Q: What does r²SCAN+rVV10 on r²SCAN geometries give for an added K atom in a-MgSiO$_{3}$ (charge state +1, averaged over cells) (remark: not checked against measurements; a learned potential made the glass; a lower path may be missing)?
A: The diffusion barrier for 10 Å of travel starting at the global-minimum site is 2.91 eV.

Q: What does DD-PBE0 on r²SCAN geometries give for an extra Al atom in amorphous HfSiO4 (charge +1, mean over cells) (remark: not checked against measurements; a learned potential made the glass)?
A: The diffusion barrier for 10 Å of travel starting at the global-minimum site is 2.59 eV.

Q: What does DD-PBE0 on r²SCAN geometries give for an extra Li atom in amorphous SiOₓ with x = 1.5 (charge +1, mean over cells) (remark: not checked against measurements; the glass is a bond-switching model)?
A: The diffusion barrier for 10 Å of travel starting at the global-minimum site is 0.69 eV.

Q: What does PBEsol on r²SCAN geometries give for an added Cu atom in a-CaMgSi$_{2}$O$_{6}$ (charge state 0, averaged over cells) (remark: not checked against measurements; a learned potential made the glass)?
A: The diffusion barrier for 10 Å of travel starting at the global-minimum site is 1.14 eV.

Q: What does PBEsol on r²SCAN geometries give for an added Al atom in a-WO$_{3}$ (charge state +3, averaged over cells) (remark: not checked against measurements; a learned potential made the glass; a lower path may be missing)?
A: The diffusion barrier for 10 Å of travel starting at the global-minimum site is 2.56 eV.

Task: estimate the PBEsol on r²SCAN geometries result for interstitial Al in a-SiOₓ with stoichiometry parameter x = 1.75 (charge state 0, averaged over cells) (remark: not checked against measurements; the glass is a bond-switching model).
Answer: diffusion barrier for 10 Å of travel starting at the global-minimum site 1.92 eV

Task: estimate the r²SCAN+rVV10 on r²SCAN geometries result for an additional Rb atom in organosilicate glass (SiCOH) with a 25% fraction of CH$_{2}$ bridging groups (charge state +1, averaged over cells) (remark: not checked against measurements; the glass is a bond-switching model).
Answer: diffusion barrier for 10 Å of travel starting at the global-minimum site 1.31 eV

Task: estimate the HSE06 on r²SCAN geometries result for amorphous SiO$_{2}$ (densified) containing one interstitial Li atom (charge state +1, averaged over cells) (remark: not checked against measurements; the glass is a bond-switching model).
Answer: diffusion barrier for 10 Å of travel starting at the global-minimum site 0.77 eV

Q: What does DD-PBE0 on r²SCAN geometries give for an added Mo atom in a-Si$_{4}$O$_{5}$N$_{2}$ (charge state +1, averaged over cells) (remark: not checked against measurements; a learned potential made the glass; a saddle is unconfirmed; an electronic state is unsure)?
A: The diffusion barrier for 10 Å of travel starting at the global-minimum site is 2.33 eV.

Q: What does PBEsol on r²SCAN geometries give for one excess Ni atom in methyl-terminated silicate glass (SiCOH) having 2 methyl groups per 3 Si atoms (charge state 0, averaged over cells) (remark: not checked against measurements; the glass is a bond-switching model; a saddle is unconfirmed)?
A: The diffusion barrier for 10 Å of travel starting at the global-minimum site is 1.24 eV.

Task: estimate the PBEsol on r²SCAN geometries result for an extra Li atom in amorphous silicon oxycarbide with 9% C and no H (charge +1, mean over cells) (remark: not checked against measurements; the glass is a bond-switching model).
Answer: diffusion barrier for 10 Å of travel starting at the global-minimum site 0.80 eV

Task: estimate the PBEsol on r²SCAN geometries result for an added Na atom in a-Y$_{2}$O$_{3}$ (charge state +1, averaged over cells) (remark: not checked against measurements; a learned potential made the glass).
Answer: diffusion barrier for 10 Å of travel starting at the global-minimum site 2.48 eV

Task: estimate the DD-PBE0 on r²SCAN geometries result for an added In atom in a-InGaZnO$_{4}$ (charge state +3, averaged over cells) (remark: not checked against measurements; a learned potential made the glass; a lower path may be missing).
Answer: diffusion barrier for 10 Å of travel starting at the global-minimum site 3.00 eV

Task: estimate the PBEsol on r²SCAN geometries result for an extra Cu atom in amorphous GeSe (charge +1, mean over cells) (remark: not checked against measurements; a learned potential made the glass).
Answer: diffusion barrier for 10 Å of travel starting at the global-minimum site 0.67 eV

Task: estimate the PBEsol on r²SCAN geometries result for interstitial Co in amorphous SiOCN containing 11% H (charge state 0, averaged over cells) (remark: not checked against measurements; the glass is a bond-switching model; a lower path may be missing).
Answer: diffusion barrier for 10 Å of travel starting at the global-minimum site 2.37 eV

Task: estimate the r²SCAN result for an added Ir atom in a-HfO$_{2}$ (charge state 0, averaged over cells) (remark: not checked against measurements; a learned potential made the glass; a lower path may be missing).
Answer: diffusion barrier for 10 Å of travel starting at the global-minimum site 3.06 eV